Calculated properties

Calculations on CSeTi2 in P63/mmc, No. 194 with r2SCAN yield a volume per atom of 13.4 Å³/atom.